Simulation summary

Cs7AgSn8I8O48 (P3) was studied in r2SCANh, where its magnetization M equals 0.0 μB per atom.
PtAu7 (Fm-3m) was studied in r2SCAN, where its magnetization M equals 0.0 μB per atom.